Calculated properties

Crystal & Space group & Method & Volume [Å³ per atom] \\
\hline
TiRuRh₂ & P4/mmm, No. 123 & hybrid DFT (HSE06) & 13.8 \\